DFT results

Task: estimate the MACE-MPA-0 (machine-learned potential) result for Fe2P-type Pd2Ge.
Answer: formation energy -0.5 eV per atom

Q: What does PBE+D3(BJ) give for ordered HfTe1.5Se0.5 (P3m1, #156)?
A: The formation energy is -0.9 eV per atom.

Task: estimate the SevenNet-0+D3(BJ) (machine-learned potential) result for Na2Sr6BiSbO12 (R-3, #148).
Answer: formation energy -2.4 eV per atom

Task: estimate the DFT (LDA) result for a two-dimensional structure of rhombohedral germanium(II) selenide (1L).
Answer: formation energy -0.1 eV per atom

Task: estimate the PET-OMat-S (machine-learned potential) result for NbSnSe2Te2 (P2/m, #10) (remark: doubtful: it includes the strain energy of another functional's geometry).
Answer: formation energy -0.4 eV per atom

Task: estimate the DFT-PBEsol result for ordered In0.5Ga0.5Sb0.5P0.5 (I2_12_12_1, #24).
Answer: formation energy -0.2 eV per atom

Q: What does DFT (LDA) give for chalcopyrite-type NaPN2?
A: The formation energy is -1.1 eV per atom.

Q: What does DFT-PBE give for ordered Si1.5Ge0.5C (C222_1, #20)?
A: The formation energy is 0.2 eV per atom.

Q: What does DFT-r2SCAN give for Li3AgPd2H4 (Amm2, #38)?
A: The formation energy is -0.3 eV per atom.

Q: What does DFT-PBEsol give for Nb2Cd3Sb3P (R3m)?
A: The formation energy is 0.2 eV per atom.

Q: What does DFT-PBEsol give for MgLaGa (P-62m, #189) (remark: doubtful: it includes the strain energy of another functional's geometry)?
A: The formation energy is -0.5 eV per atom.

Q: What does PET-MAD-S 1.6 (machine-learned potential) give for CuPt-ordered In0.5Ga0.5Sb (R3m, #160)?
A: The formation energy is -0.2 eV per atom.